At the DFT (r2SCAN) level, WMo (space group Fd-3m) shows a mean Bader basin volume V_Bader of W of 16.6 Å3 and a mean Bader basin volume V_Bader of Mo of 14.9 Å3. According to DFT (r2SCAN), Sc2IrAl3 (space group R-3m) has a mean Bader basin volume V_Bader of Sc of 11.8 Å3, a mean Bader basin volume V_Bader of Ir of 36.0 Å3 and a mean Bader basin volume V_Bader of Al of 14.2 Å3. According to r²SCAN+U, MnP2O6 (space group C2/c) has a mean Bader basin volume V_Bader of Mn of 10.2 Å3, a mean Bader basin volume V_Bader of P of 2.8 Å3 and a mean Bader basin volume V_Bader of O of 15.3 Å3. At the DFT (r2SCAN) level, MgTi4GaC2 (space group P-6m2) shows a mean Bader basin volume V_Bader of Mg of 12.0 Å3, a mean Bader basin volume V_Bader of Ti of 13.1 Å3, a mean Bader basin volume V_Bader of Ga of 22.2 Å3 and a mean Bader basin volume V_Bader of C of 14.3 Å3. According to r²SCAN+rVV10, Tl2ZrCl5F (space group I4mm) has a mean Bader basin volume V_Bader of Tl of 30.8 Å3, a mean Bader basin volume V_Bader of Zr of 11.1 Å3, a mean Bader basin volume V_Bader of Cl of 28.8 Å3 and a mean Bader basin volume V_Bader of F of 18.1 Å3. At the DFT (r2SCAN) level, RbAmO2 (space group R-3m) shows a mean Bader basin volume V_Bader of Rb of 24.2 Å3, a mean Bader basin volume V_Bader of Am of 18.6 Å3 and a mean Bader basin volume V_Bader of O of 15.5 Å3. According to r²SCAN+rVV10, LuTe3 (space group Cmcm) has a mean Bader basin volume V_Bader of Lu of 15.7 Å3 and a mean Bader basin volume V_Bader of Te of 33.5 Å3. At the r²SCAN+U+rVV10 level, Tl2CuBr4 (space group P4/mmm) shows a mean Bader basin volume V_Bader of Tl of 30.7 Å3, a mean Bader basin volume V_Bader of Cu of 16.8 Å3 and a mean Bader basin volume V_Bader of Br of 35.2 Å3.